1. chalcopyrite CuAlTe2, Mg_{Al} defect, 1 in every 8 substituted: PBEsol calculated largest gap near E_F 1.160 eV, calculated energy of the lowest unoccupied state relative to the highest occupied state 0.000 eV; vs experiment: undoped CuAlTe2 (I-42d): band gap 2.06 eV (approximate)
2. CsNaF2 (space group R-3m): PBE lattice constant a 3.806 Å, c lattice constant 19.24 Å, mass per unit volume 4.002 g/cm³, average distance from each atom to its closest neighbor 2.631 Å, minimum nearest-neighbour distance 2.526 Å